First-principles data

Calculations on cubic TbNiSb(100) deposited on cubic barium stannate (100) with r2SCAN+rVV10 yield a W_sep of 1.91 J m⁻², a minimum atom–atom distance between film and substrate of 1.89 Å and an interface dipole potential step ΔV of 0.498 eV. Calculations on tetragonal Hf3Ge2(100) deposited on cubic strontium oxide (100) with r2SCAN+rVV10 yield a minimum atom–atom distance between film and substrate of 2.01 Å and an interface dipole potential step ΔV of 2.38 eV. With r2SCAN+rVV10 with HSE06 band edges, we obtain for orthorhombic bismuth vanadate (010) deposited on wurtzite-derived Zn2PN3(100) a valence band step from Zn2PN3 to BiVO4 of -2.11 eV and a conduction band step from Zn2PN3 to BiVO4 of -2.77 eV. Calculations on Y2InGe2 (P4/mbm) with DFT (r2SCAN) yield a volume of 23 A^3/atom. With DFT (r2SCAN), we obtain for Ca on Si(111) an interface energy of -1.73 J m⁻². With r2SCAN+rVV10, we obtain for P63/mmc Zr2InN(0001) on F-43m BN(111)B, fit 2 a minimum atom–atom distance between film and substrate of 2.21 Å and an interface dipole potential step ΔV of -0.711 eV. With r2SCAN+rVV10 with HSE06 band edges, we obtain for an orthorhombic V2B3(010)/tetragonal germanium dioxide (110) stack (remark: this method failed a lab check: a barrier's change between two metals on one substrate) a Schottky barrier Φn of 0.546 eV and a Schottky barrier Φp of 3.20 eV. With DFT (r2SCAN), we obtain for BaSrO2 (R-3m) a formation enthalpy of -2.9 eV per atom. With r2SCAN+rVV10, we obtain for a platinum disulfide/tungsten ditelluride heterobilayer an interlayer binding energy of 16.3 meV/Å², an interface spacing of 3.60 Å and a potential step due to the interface dipole of 0.209 eV. Calculations on cubic sodium chloride (100) deposited on trigonal CaMg2As2(10-11) with r2SCAN+rVV10 with HSE06 band edges yield a valence band step from CaMg2As2 to NaCl of -4.34 eV and a conduction band step from CaMg2As2 to NaCl of 0.503 eV. With r2SCAN+rVV10 with HSE06 band edges, we obtain for Pm-3m KZnF3(100) on Pm-3m KMgF3(100) a valence band step from KMgF3 to KZnF3 of 1.34 eV and a conduction band step from KMgF3 to KZnF3 of -2.08 eV. Calculations on Cr5B6(131) surface (#65) with DFT (r2SCAN) yield a WF of 5.0 eV. Calculations on titanium dioxide (112) [I4_1/amd] deposited on cubic thallium bromide (110), coincidence cell 3 with r2SCAN+rVV10 with HSE06 band edges yield a valence band step from TlBr to TiO2 of -2.27 eV and a conduction band step from TlBr to TiO2 of -0.529 eV. Calculations on tetragonal magnesium fluoride (110) deposited on tetragonal magnesium hydride (110) with r2SCAN+rVV10 with HSE06 band edges yield a valence band step from MgH2 to MgF2 of -3.95 eV and a conduction band step from MgH2 to MgF2 of 0.801 eV. Calculations on fcc aluminum(110) deposited on β-YSF(10-10) with r2SCAN+rVV10 yield a minimum atom–atom distance between film and substrate of 1.86 Å and an interface dipole potential step ΔV of 0.373 eV. With r2SCAN with HSE06 band edges, we obtain for Pt3Hf in contact with hafnium oxide (remark: a learned potential made the glass; doubtful) a Schottky barrier Φp of 3.36 eV. Calculations on rock-salt lithium iodide (100) deposited on cubic Mg3NF3(100), coincidence cell 2 with r2SCAN+rVV10 yield a W_sep of 0.353 J m⁻², a minimum atom–atom distance between film and substrate of 2.02 Å and an interface dipole potential step ΔV of 1.06 eV. Calculations on Zr9Te8 (#44) with DFT (r2SCAN) yield a shear modulus of elasticity of 56 GPa and a Young's modulus E of 142 GPa. Calculations on a CsCl-type TbZn(100)/hexagonal aluminum nitride (10-10) stack, coincidence cell 2 with r2SCAN+rVV10 with HSE06 band edges (remark: this method failed a lab check: a barrier's change between two metals on one substrate; 4f levels left out) yield a Schottky barrier Φn of 2.11 eV and a Schottky barrier Φp of 3.54 eV. Calculations on cubic tantalum nitride (100) deposited on rhombohedral alumina(01-12) with r2SCAN+rVV10 yield a minimum atom–atom distance between film and substrate of 1.96 Å and an interface dipole potential step ΔV of -0.750 eV. With r2SCAN+rVV10, we obtain for trigonal magnesium bromide (0001) deposited on rhombohedral nickel chloride (0001) a W_sep of 0.175 J m⁻², a minimum atom–atom distance between film and substrate of 3.59 Å and an interface dipole potential step ΔV of 0.0243 eV. With r2SCAN+rVV10, we obtain for Fm-3m Al(100) on C2/c NdB3O6(10-1) (remark: this method failed a lab check: work of separation) a W_sep of 0.368 J m⁻². Calculations on I-42d AgInS2(101) on Fm-3m PbS(110) with r2SCAN+rVV10 yield a W_sep of 0.634 J m⁻², a minimum atom–atom distance between film and substrate of 2.48 Å and an interface dipole potential step ΔV of 1.47 eV. Calculations on trigonal zirconium disulfide (0001) deposited on cubic gadolinium oxide (110) with r2SCAN+rVV10 with HSE06 band edges (remark: 4f levels left out) yield a valence band step from Gd2O3 to ZrS2 of -0.152 eV and a conduction band step from Gd2O3 to ZrS2 of -3.87 eV.